Crystal; Space group; System; expt.; Functional; Result
CsBi3Ge2As6O24; #147; temperature: 300; -; Boltzmann equation in the hybrid HSE06; "mean phonon thermal conductivity at 300 K from Boltzmann transport with the HSE06 hybrid functional 4.55 W/m-K; κL along the lowest-κL direction (HSE06, 300 K) 1.28 W/m-K; ratio of the largest to the smallest principal lattice thermal conductivity at 300 K calculated with the HSE06 hybrid functional 4.8; mean relative phonon linewidth at 300 K (HSE06) 1.3 %; ratio of coherences' conductivity κC to total lattice thermal conductivity at 300 K (Boltzmann equation, HSE06) 10.19 %"
ZnHf4S8; #216; -; -; r2SCAN+rVV10; "shear modulus μ 32 GPa; Young's modulus 83 GPa"
ordered Mg0.5Zn0.5O; #166; -; Mg0.5Zn0.5O (alloy): band gap 4.5 eV (film, metastable solid solution); DFT-HSE06; computed energy band gap 4.47 eV
Zr3Ag; #221; -; -; r2SCAN+rVV10; "E_compound − E_competing phases 136 meV atom⁻¹; DOS at the Fermi level 1.53 per eV per atom"
ordered Mg0.25Zn0.75O; #186; (10-10) slab; -; DFT-r2SCAN; IP 6.16 eV
TaNiOs; Pnma; -; -; DFT-r2SCAN; "shear modulus μ 107 GPa; Young's modulus 285 GPa"
Sr3Ir2O8; #190; -; -; DFT-r2SCAN; "shear modulus μ 53 GPa; Young's modulus 137 GPa"
Ba2YO4; #139; -; -; DFT-r2SCAN; magnetic moment 0.14 Bohr magnetons per atom